Simulation summary

Compound & Space group & Case & Theory & Remark & Result \\
\hline
L12 Al3Sc & Pm-3m & Ti on Al's site & r2SCAN & not checked against measurements & minimum principal component of the elastic dipole tensor (positive = expansive) 2.2 eV; intermediate eigenvalue of the elastic dipole tensor (positive for lattice expansion) 2.2 eV; largest eigenvalue of the defect force-dipole tensor (positive when the defect expands the lattice) 6.2 eV \\
cubic diamond (carbon) & - & nitrogen interstitial ($\mathrm{N_{i}}$), in its lowest form at each charge & r2SCAN & - & lowest principal value of the elastic dipole tensor for q = -1, E$_{F}$ = E$_{VBM}$ (positive = expansive) 8.4 eV; intermediate principal value of the elastic dipole tensor (positive = expansive) for charge state -1, Fermi level at the VBM 12.8 eV; maximum principal elastic dipole, charge -1, E$_{F}$ − E$_{VBM}$ = 0 (positive for expansion) 65.4 eV \\
hafnon (hafnium silicate) & - & vacancy–hydrogen defect pair ($\mathrm{V_{Hf}}$–$\mathrm{H_{i}}$), in its lowest form at each charge & HSE06 & not checked against measurements & lowest principal value of the elastic dipole tensor for q = -3, E$_{F}$ = E$_{VBM}$ (positive = expansive) 10.9 eV; intermediate principal value of the elastic dipole tensor (positive = expansive) for charge state -3, Fermi level at the VBM 12.9 eV; maximum principal elastic dipole, charge -3, E$_{F}$ − E$_{VBM}$ = 0 (positive for expansion) 21.9 eV \\
monoclinic ZrO2 & P21/c & Ru on Zr's site, in its lowest form at each charge & r2SCAN & the supercell may bias an open shell's anisotropy; not checked against measurements & lowest eigenvalue of the elastic dipole tensor in charge state 0 (positive for lattice expansion) -10.0 eV; P$_{2}$ (q = 0), elastic dipole tensor eigenvalue with P$_{1}$ ≤ P$_{2}$ ≤ P$_{3}$ (positive for expansion) -2.0 eV; largest principal value of the elastic dipole tensor in charge state 0 (positive for lattice expansion) 1.1 eV \\
α-molybdenum disilicide & - & silver-for-molybdenum substitution ($\mathrm{Ag_{Mo}}$) & RPBE & not checked against measurements & minimum principal component of the elastic dipole tensor (positive = expansive) 5.6 eV; intermediate eigenvalue of the elastic dipole tensor (positive for lattice expansion) 9.4 eV; largest eigenvalue of the defect force-dipole tensor (positive when the defect expands the lattice) 9.4 eV \\
diamond cubic Si & Fd-3m & Fe on Si's site, in its lowest form at each charge & HSE06 & - & lowest principal value of the elastic dipole tensor for q = +1, E$_{F}$ = E$_{VBM}$ (positive = expansive) -1.4 eV; intermediate principal value of the elastic dipole tensor (positive = expansive) for charge state +1, Fermi level at the VBM -1.4 eV; maximum principal elastic dipole, charge +1, E$_{F}$ − E$_{VBM}$ = 0 (positive for expansion) 6.4 eV \\
α-alumina & - & nitrogen-for-oxygen substitution ($\mathrm{N_{O}}$), in its lowest form at each charge & HSE06 & the spin is unsure; not checked against measurements & lowest principal value of the elastic dipole tensor for q = +1, E$_{F}$ = E$_{VBM}$ (positive = expansive) -0.5 eV; intermediate principal value of the elastic dipole tensor (positive = expansive) for charge state +1, Fermi level at the VBM 6.6 eV; maximum principal elastic dipole, charge +1, E$_{F}$ − E$_{VBM}$ = 0 (positive for expansion) 11.6 eV \\
4H-silicon carbide & - & gold-for-silicon substitution ($\mathrm{Au_{Si}}$), in its lowest form at each charge & r2SCAN & not checked against measurements & lowest principal value of the elastic dipole tensor for q = +1, E$_{F}$ = E$_{VBM}$ (positive = expansive) 8.0 eV; intermediate principal value of the elastic dipole tensor (positive = expansive) for charge state +1, Fermi level at the VBM 11.9 eV; maximum principal elastic dipole, charge +1, E$_{F}$ − E$_{VBM}$ = 0 (positive for expansion) 15.6 eV \\
beta-Si3N4 & P63/m & Sn on Si's site, in its lowest form at each charge & DD-r2SCAN & not checked against measurements & lowest principal value of the elastic dipole tensor for q = -2, E$_{F}$ = E$_{VBM}$ (positive = expansive) 8.4 eV; intermediate principal value of the elastic dipole tensor (positive = expansive) for charge state -2, Fermi level at the VBM 9.7 eV; maximum principal elastic dipole, charge -2, E$_{F}$ − E$_{VBM}$ = 0 (positive for expansion) 31.6 eV \\
alpha-gallium nitride & - & fluorine–fluorine defect pair ($\mathrm{F_{i}}$–$\mathrm{F_{i}}$), in its lowest form at each charge & r2SCAN & not checked against measurements & lowest principal value of the elastic dipole tensor for q = -2, E$_{F}$ = E$_{VBM}$ (positive = expansive) 14.7 eV; intermediate principal value of the elastic dipole tensor (positive = expansive) for charge state -2, Fermi level at the VBM 16.4 eV; maximum principal elastic dipole, charge -2, E$_{F}$ − E$_{VBM}$ = 0 (positive for expansion) 32.4 eV \\
nickel disilicide & Fm-3m & oxygen interstitial ($\mathrm{O_{i}}$), in the lowest form on its migration path & PBEsol & not checked against measurements & minimum principal component of the elastic dipole tensor (positive = expansive) 3.7 eV; intermediate eigenvalue of the elastic dipole tensor (positive for lattice expansion) 9.3 eV; largest eigenvalue of the defect force-dipole tensor (positive when the defect expands the lattice) 20.9 eV \\
boron nitride & F-43m & cobalt-for-boron substitution ($\mathrm{Co_{B}}$), in its lowest form at each charge & HSE06 & the spin is unsure; not checked against measurements & lowest eigenvalue of the elastic dipole tensor in charge state 0 (positive for lattice expansion) 14.9 eV; P$_{2}$ (q = 0), elastic dipole tensor eigenvalue with P$_{1}$ ≤ P$_{2}$ ≤ P$_{3}$ (positive for expansion) 24.5 eV; largest principal value of the elastic dipole tensor in charge state 0 (positive for lattice expansion) 24.5 eV \\
rutile SnO2 & P42/mnm & W on Sn's site, in its lowest form at each charge & DD-r2SCAN & the supercell may bias an open shell's anisotropy; not checked against measurements & lowest principal value of the elastic dipole tensor for q = +1, E$_{F}$ = E$_{VBM}$ (positive = expansive) -6.8 eV; intermediate principal value of the elastic dipole tensor (positive = expansive) for charge state +1, Fermi level at the VBM -4.8 eV; maximum principal elastic dipole, charge +1, E$_{F}$ − E$_{VBM}$ = 0 (positive for expansion) -2.1 eV \\
cuprous oxide & Pn-3m & hydrogen–hydrogen defect pair ($\mathrm{H_{i}}$–$\mathrm{H_{i}}$), in its lowest form at each charge & HSE06 & the supercell may bias an open shell's anisotropy; not checked against measurements & lowest principal value of the elastic dipole tensor for q = +1, E$_{F}$ = E$_{VBM}$ (positive = expansive) 10.3 eV; intermediate principal value of the elastic dipole tensor (positive = expansive) for charge state +1, Fermi level at the VBM 11.6 eV; maximum principal elastic dipole, charge +1, E$_{F}$ − E$_{VBM}$ = 0 (positive for expansion) 13.7 eV \\
alpha-quartz SiO2 & P3221 & interstitial Fe, in the lowest form on its migration path & PBEsol & the supercell may bias an open shell's anisotropy; not checked against measurements & lowest principal value of the elastic dipole tensor for q = +1, E$_{F}$ = E$_{VBM}$ (positive = expansive) 0.5 eV; intermediate principal value of the elastic dipole tensor (positive = expansive) for charge state +1, Fermi level at the VBM 1.0 eV; maximum principal elastic dipole, charge +1, E$_{F}$ − E$_{VBM}$ = 0 (positive for expansion) 4.1 eV \\
ordered Hf$_{0.5}$Zr$_{0.5}$O$_{2}$ & Pc & aluminum–carbon defect pair ($\mathrm{Al_{Hf}}$–$\mathrm{C_{O}}$), an ordered alloy, in its lowest form at each charge & r2SCAN & the pair may not be bound; not checked against measurements & lowest principal value of the elastic dipole tensor for q = -3, E$_{F}$ = E$_{VBM}$ (positive = expansive) 2.4 eV; intermediate principal value of the elastic dipole tensor (positive = expansive) for charge state -3, Fermi level at the VBM 10.6 eV; maximum principal elastic dipole, charge -3, E$_{F}$ − E$_{VBM}$ = 0 (positive for expansion) 19.0 eV \\
hafnium oxide & Pca2$_{1}$ & tungsten-for-hafnium substitution ($\mathrm{W_{Hf}}$), in its lowest form at each charge & r2SCAN & not checked against measurements & lowest principal value of the elastic dipole tensor for q = +2, E$_{F}$ = E$_{VBM}$ (positive = expansive) -10.3 eV; intermediate principal value of the elastic dipole tensor (positive = expansive) for charge state +2, Fermi level at the VBM -7.2 eV; maximum principal elastic dipole, charge +2, E$_{F}$ − E$_{VBM}$ = 0 (positive for expansion) 0.4 eV \\
bixbyite indium oxide & - & mercury-for-indium substitution ($\mathrm{Hg_{In}}$), in its lowest form at each charge & DD-r2SCAN & the supercell may bias an open shell's anisotropy; not checked against measurements & lowest eigenvalue of the elastic dipole tensor in charge state 0 (positive for lattice expansion) 2.6 eV; P$_{2}$ (q = 0), elastic dipole tensor eigenvalue with P$_{1}$ ≤ P$_{2}$ ≤ P$_{3}$ (positive for expansion) 5.7 eV; largest principal value of the elastic dipole tensor in charge state 0 (positive for lattice expansion) 6.7 eV \\
zinc-blende gallium arsenide & F-43m & oxygen–vacancy defect pair ($\mathrm{O_{As}}$–$\mathrm{V_{Ga}}$), in its lowest form at each charge & HSE06 & - & lowest principal value of the elastic dipole tensor for q = -1, E$_{F}$ = E$_{VBM}$ (positive = expansive) -20.2 eV; intermediate principal value of the elastic dipole tensor (positive = expansive) for charge state -1, Fermi level at the VBM -15.1 eV; maximum principal elastic dipole, charge -1, E$_{F}$ − E$_{VBM}$ = 0 (positive for expansion) -5.0 eV \\
theta-TaN & P-6m2 & Re on Ta's site & RPBE & not checked against measurements & minimum principal component of the elastic dipole tensor (positive = expansive) -6.1 eV; intermediate eigenvalue of the elastic dipole tensor (positive for lattice expansion) -3.8 eV; largest eigenvalue of the defect force-dipole tensor (positive when the defect expands the lattice) -3.8 eV \\
rock-salt magnesium oxide & - & fluorine interstitial ($\mathrm{F_{i}}$), in the lowest form on its migration path & DD-r2SCAN & not checked against measurements & lowest principal value of the elastic dipole tensor for q = +1, E$_{F}$ = E$_{VBM}$ (positive = expansive) 11.3 eV; intermediate principal value of the elastic dipole tensor (positive = expansive) for charge state +1, Fermi level at the VBM 14.8 eV; maximum principal elastic dipole, charge +1, E$_{F}$ − E$_{VBM}$ = 0 (positive for expansion) 22.7 eV \\
zinc-blende Si$_{0.5}$Ge$_{0.5}$ & - & phosphorus–vacancy defect pair ($\mathrm{P_{Ge}}$–$\mathrm{V_{Si}}$), an ordered alloy, in its lowest form at each charge & HSE06 & the spin is unsure; not checked against measurements & lowest principal value of the elastic dipole tensor for q = -1, E$_{F}$ = E$_{VBM}$ (positive = expansive) -13.5 eV; intermediate principal value of the elastic dipole tensor (positive = expansive) for charge state -1, Fermi level at the VBM -13.5 eV; maximum principal elastic dipole, charge -1, E$_{F}$ − E$_{VBM}$ = 0 (positive for expansion) -1.5 eV \\
wurtzite aluminum nitride & P6$_{3}$mc & strontium-for-aluminum substitution ($\mathrm{Sr_{Al}}$), in its lowest form at each charge & HSE06 & not checked against measurements & lowest principal value of the elastic dipole tensor for q = +1, E$_{F}$ = E$_{VBM}$ (positive = expansive) 18.3 eV; intermediate principal value of the elastic dipole tensor (positive = expansive) for charge state +1, Fermi level at the VBM 19.1 eV; maximum principal elastic dipole, charge +1, E$_{F}$ − E$_{VBM}$ = 0 (positive for expansion) 26.2 eV \\
InGaZnO4 & P2/m & Co on Ga's site, with its cations ordered, in its lowest form at each charge & r2SCAN & the supercell may bias an open shell's anisotropy; not checked against measurements & lowest eigenvalue of the elastic dipole tensor in charge state 0 (positive for lattice expansion) -0.6 eV; P$_{2}$ (q = 0), elastic dipole tensor eigenvalue with P$_{1}$ ≤ P$_{2}$ ≤ P$_{3}$ (positive for expansion) 0.4 eV; largest principal value of the elastic dipole tensor in charge state 0 (positive for lattice expansion) 1.0 eV \\
A-type lanthanum oxide & - & oxygen–oxygen defect pair ($\mathrm{O_{i}}$–$\mathrm{O_{i}}$), in its lowest form at each charge & DD-r2SCAN & not checked against measurements & lowest principal value of the elastic dipole tensor for q = -2, E$_{F}$ = E$_{VBM}$ (positive = expansive) 12.6 eV; intermediate principal value of the elastic dipole tensor (positive = expansive) for charge state -2, Fermi level at the VBM 21.5 eV; maximum principal elastic dipole, charge -2, E$_{F}$ − E$_{VBM}$ = 0 (positive for expansion) 25.0 eV \\
zinc-blende aluminum arsenide & F-43m & silicon–hydrogen defect pair ($\mathrm{Si_{Al}}$–$\mathrm{H_{i}}$), in its lowest form at each charge & HSE06 & the pair may not be bound; not checked against measurements & lowest principal value of the elastic dipole tensor for q = +2, E$_{F}$ = E$_{VBM}$ (positive = expansive) 2.1 eV; intermediate principal value of the elastic dipole tensor (positive = expansive) for charge state +2, Fermi level at the VBM 2.2 eV; maximum principal elastic dipole, charge +2, E$_{F}$ − E$_{VBM}$ = 0 (positive for expansion) 5.8 eV \\
hcp ruthenium & - & substitutional scandium ($\mathrm{Sc_{Ru}}$) & RPBE & the same calculation in PBEsol missed its lab check & minimum principal component of the elastic dipole tensor (positive = expansive) 8.3 eV; intermediate eigenvalue of the elastic dipole tensor (positive for lattice expansion) 8.3 eV; largest eigenvalue of the defect force-dipole tensor (positive when the defect expands the lattice) 12.9 eV \\
zinc-blende indium phosphide & - & vacancy–hydrogen defect pair ($\mathrm{V_{In}}$–$\mathrm{H_{i}}$), in its lowest form at each charge & r2SCAN & - & lowest principal value of the elastic dipole tensor for q = -2, E$_{F}$ = E$_{VBM}$ (positive = expansive) -7.4 eV; intermediate principal value of the elastic dipole tensor (positive = expansive) for charge state -2, Fermi level at the VBM -5.3 eV; maximum principal elastic dipole, charge -2, E$_{F}$ − E$_{VBM}$ = 0 (positive for expansion) -5.3 eV \\
monoclinic gallium oxide & - & chlorine–lithium defect pair ($\mathrm{Cl_{O}}$–$\mathrm{Li_{Ga}}$), in its lowest form at each charge & r2SCAN & the supercell may bias an open shell's anisotropy; not checked against measurements & lowest eigenvalue of the elastic dipole tensor in charge state 0 (positive for lattice expansion) 8.6 eV; P$_{2}$ (q = 0), elastic dipole tensor eigenvalue with P$_{1}$ ≤ P$_{2}$ ≤ P$_{3}$ (positive for expansion) 10.5 eV; largest principal value of the elastic dipole tensor in charge state 0 (positive for lattice expansion) 11.2 eV \\
diamond-cubic Ge & Fd-3m & vacancy of Ge, in its lowest form at each charge & DD-r2SCAN & the spin is unsure & lowest principal value of the elastic dipole tensor for q = -2, E$_{F}$ = E$_{VBM}$ (positive = expansive) -10.5 eV; intermediate principal value of the elastic dipole tensor (positive = expansive) for charge state -2, Fermi level at the VBM -10.5 eV; maximum principal elastic dipole, charge -2, E$_{F}$ − E$_{VBM}$ = 0 (positive for expansion) -3.2 eV \\
disilicon dinitride oxide & Cmc2$_{1}$ & cobalt-for-silicon substitution ($\mathrm{Co_{Si}}$), in its lowest form at each charge & r2SCAN & the supercell may bias an open shell's anisotropy; not checked against measurements & lowest principal value of the elastic dipole tensor for q = -2, E$_{F}$ = E$_{VBM}$ (positive = expansive) 9.3 eV; intermediate principal value of the elastic dipole tensor (positive = expansive) for charge state -2, Fermi level at the VBM 13.7 eV; maximum principal elastic dipole, charge -2, E$_{F}$ − E$_{VBM}$ = 0 (positive for expansion) 17.6 eV \\